Simulation summary

F₆H₆HfO₂ (space group C2/c) by r²SCAN+rVV10 => field gradient Vzz (Hf) -15.0 ×10²¹ V/m², field gradient's asymmetry (Hf) 0.06, quadrupole coupling size (Hf) 1223 MHz, highest NQR line (Hf) 262 MHz, field gradient Vzz (O) -13.6 ×10²¹ V/m², field gradient's asymmetry (O) 0.07
C₄₀H₂₄F₄N₂O₈Rh₂ (space group P1̄) by r²SCAN+rVV10 => field gradient Vzz (N) -6.67 ×10²¹ V/m², field gradient's asymmetry (N) 0.21, quadrupole coupling size (N) 3.30 MHz, highest NQR line (N) 2.65 MHz, field gradient Vzz (Rh) -9.04 ×10²¹ V/m², field gradient's asymmetry (Rh) 0.39
GeIrSc (space group P6̄2m) by r²SCAN => field gradient Vzz (Sc) -1.01 ×10²¹ V/m², field gradient's asymmetry (Sc) 0.35, quadrupole coupling size (Sc) 5.35 MHz, highest NQR line (Sc) 1.13 MHz
Ag₂Cl₆HgRb₂ (space group R3̄m) by r²SCAN+rVV10 => field gradient Vzz (Cl) 11.8 ×10²¹ V/m², field gradient's asymmetry (Cl) 0.37, quadrupole coupling size (Cl) 23.3 MHz, highest NQR line (Cl) 11.9 MHz